Calculated properties

LaRbTe2O8 (No. 15) by HSE06 -> calculated minimum direct band gap 4.08 eV, calculated band gap with SOC 4.03 eV, calculated minimum direct band gap with spin-orbit coupling 4.09 eV
Fe4HfP12 (No. 204) by r2SCAN -> volume per atom 13.5 Å³/atom
Au6ScY (No. 25) by r2SCAN -> imaginary part of the interband dielectric function at 3 eV 9.1, imaginary part of the interband dielectric function at 5 eV 9.0
PtCaBa3 (No. 221) by r2SCAN -> volume per atom 49.6 Å³/atom
SnMgBa (No. 129) by HSE06 -> calculated band gap with SOC 0.00 eV
Sn4PdRhSr2 (No. 38), 119Sn Mössbauer spectrum by r2SCAN -> ⟨δ⟩ relative to CaSnO3 or SnO2 2.03 mm/s
PtIrFeV (No. 47) by r2SCAN -> imaginary part of the interband dielectric function at 3 eV 27, imaginary part of the interband dielectric function at 5 eV 8.5
TiVMoPt (F-43m) by r2SCAN -> per-atom electron population of the occupied Ti(3d) states 2.8, occupied Ti 3d band centre relative to E_F -2.53 eV, per-atom electron population of the occupied V(3d) states 3.8, occupied V 3d band centre relative to E_F -2.13 eV, per-atom electron population of the occupied Mo(4d) states 5.6, occupied Mo 4d band centre relative to E_F -2.23 eV